Computed values

According to rev-vdW-DF2//r2SCAN+rVV10, the reaction La(acac)2* + F* + Sn(acac)2(g) → La(acac)3* + SnF(acac)(g) at a top La atom (originally bonded to 9 F) on (0001) surface of LaF3 (1.33 nm^2 surface supercell) (remark: not checked against measurements; a state may be metastable) has a ΔE of ligand uptake of 0.31 eV.
According to rev-vdW-DF2//r2SCAN+rVV10, the reaction Ga* + Cl* + CH4(g) → Ga(CH3)* + HCl(g) at a top Ga atom (originally bonded to 3 N and 2 Cl) on GaN(0001), with three Cl for every four top Ga atoms (1.05 nm² cell) (remark: not checked against measurements; the polar slab has an unscreened field) has a ΔE of ligand uptake of 1.27 eV.
At the r2SCAN+rVV10 level, the reaction CuH* + Cl* + H2(g) → CuH2* + HCl(g) at a top Cu atom (originally bonded to 4 Cl) on (001) surface of CuCl2 (1.67 nm^2 surface supercell) (remark: not checked against measurements; a lower magnetic state may exist; a state may be metastable; an electron also moves, which the equation doesn't show; electrons also move or pair; includes a rearrangement of the surface) shows a ΔE of ligand uptake of 0.31 eV.
At the ωB97M-V//r2SCAN+rVV10 level, the reaction Zr* + F* + CH4(g) → Zr(CH3)* + HF(g) at a top Zr atom (originally bonded to 6 F) on ZrF4 in amorphous form (1.39 nm^2 surface supercell) (remark: not checked against measurements; one site of one small amorphous model) shows a ΔE of ligand uptake of 2.55 eV.
According to RPBE//r2SCAN+rVV10, the reaction Si* + F* + HI(g) → SiI* + HF(g) at a top Si atom (originally bonded to 3 N and 1 F) on β-Si3N4(0001) with 6.0 F and 6.0 NH per nm² (1.50 nm² cell) (remark: not checked against measurements) has a ΔE of ligand uptake of 0.98 eV.
According to HSE06-D3(BJ)//r2SCAN+rVV10, the reaction Sn* + F* + Hacac(g) → Sn(acac)* + HF(g) at a top Sn atom (originally bonded to 5 O and 1 F) on fluorinated (110) face of rutile-phase SnO2 carrying 9.3 fluorine atoms per square nanometer (1.29 nm^2 surface supercell) (remark: not checked against measurements; sensitive to the slab's thickness) has a ΔE of ligand uptake of 0.05 eV.
At the ωB97M-V//r2SCAN+rVV10 level, the reaction Zr(acac)* + F* + Sn(acac)2(g) → Zr(acac)2* + SnF(acac)(g) at a top Zr atom (originally bonded to 6 F) on β-ZrF4(100) (1.54 nm² cell) (remark: not checked against measurements; crowded by its periodic images) shows a ΔE of ligand uptake of -0.66 eV.
According to RPBE//r2SCAN+rVV10, the reaction Hf(Me2amd)* + Cl* + H(Me2amd)(g) → Hf(Me2amd)2* + HCl(g) (Me2amd = N,N'-dimethylacetamidinate) at a top Hf atom (originally bonded to 4 O and 3 Cl) on HfO2(-111) (monoclinic, chlorinated surface, 9.2 Cl/nm²) (1.31 nm^2 surface supercell) (remark: not checked against measurements; includes the strain of a crowded layer; may include a rearrangement of the surface) has a ΔE of ligand uptake of 1.17 eV.